a bilayer of GaSe-type Ga2SSe (Se-Ga-Ga-S from the bottom) on PtSe2 in AbC BaaB stacking (sites lettered from the bottom, anions in capitals, strained to a common lattice) was studied in HSE06 on r2SCAN+rVV10 geometries (remark: not checked against measurements), where its calculated bandgap energy equals 1.8 eV. polar orthorhombic (Pca21) Hf0.25Zr0.75O2 with Ti on 3.12% of the cation sites (stress-free, one quasi-random Zr24Hf7TiO64 cell) was studied in HSE06 (remark: not checked against measurements), where its calculated bandgap energy (counting any defect levels) equals 4.8 eV. Within r2SCAN+rVV10, bilayer GaSe-structure In2SeTe in AbbA BccB stacking with Te faces meeting at the interface (Se-In-In-Te below, Te-In-In-Se above) (anion positions in capital letters, lowest atomic plane first) (remark: not checked against measurements) is found to have a calculated bandgap energy of 1.3 eV. the GaSe/In2Te3 heterobilayer with polar α-In2Se3-type In2Te3 (cells: 2×2 on √3×√3, twist: 30°, polar layer: strained to match, dipole away from GaSe, sixfold side at the interface) was studied in HSE06 on r2SCAN+rVV10 geometries (remark: not checked against measurements), where its calculated bandgap energy equals 1.3 eV. rock salt AlN with Zn on 25% of the cation sites and Sn on 25% of the cation sites (stress-free, one quasi-random Al24Zn12Sn12N48 cell) was studied in PBEsol (remark: the same calculation in HSE06 missed its lab check), where its calculated bandgap energy (counting any defect levels) equals 1.5 eV. Hf0.5Zr0.5O2 (polar orthorhombic Pca2₁) doped with Pr on 6.25% of the cation sublattice and charge-balanced by vacancies on 1.56% of O sites (stress-free, single Hf15Zr15Pr2O63 special quasirandom structure, lowest-barrier path found without constraints for polarization reversal in 32 formula units) was studied in HSE06 on r2SCAN+rVV10 geometries (remark: 4f levels left out), where its calculated bandgap energy (at the transition state) equals 5.1 eV. Within HSE06 on r2SCAN+rVV10 geometries, wurtzite GaN co-doped with Be (12.5% of cation sites) and Si (12.5% of cation sites) (stress-free, single Ga36Be6Si6N48 special quasirandom structure, lowest-barrier path found without constraints for polarization reversal in 48 formula units) is found to have a calculated bandgap energy (at the transition state) of 3.4 eV. Within LDA, TiO2:Sb,N (rutile, 1 Sb_Ti + 1 N_O in 16 f.u.) (most stable configuration found, relaxed to zero stress, Fmm2 symmetry) (remark: not checked against measurements) is found to have a calculated bandgap energy of 1.6 eV. a one-monolayer-thick NbOI2 nanosheet adopting the NbOI2 structure type (+2% strain on the halogen-bridged axis, other lattice vector held, relaxed from a polar initial guess) was studied in PBEsol with spin-orbit coupling (remark: not checked against measurements), where its calculated bandgap energy equals 0.6 eV. Ti4Ba5O13 (Fmm2) was studied in HSE06 on r2SCAN+rVV10 geometries, where its calculated bandgap energy equals 3.7 eV. Within LDA, antipolar Hf0.5Zr0.5O2 (orthorhombic, Pbca, No. 61) with cation-site occupancies of 3.12% Al and 3.12% Gd and a compensating O-site vacancy fraction of 1.56% (unstressed, disorder represented by a single Hf15Zr15AlGdO63 quasirandom cell) (remark: not checked against measurements; 4f levels left out) is found to have a calculated bandgap energy (counting any defect levels) of 3.8 eV. monoclinic HfO2, space group P21/c, with Mg on 3.12% and Ta on 6.25% of cation sites (unstressed, disorder represented by a single Hf29Ta2MgO64 quasirandom cell) was studied in r2SCAN+rVV10 (remark: not checked against measurements), where its calculated bandgap energy (counting any defect levels) equals 4.1 eV.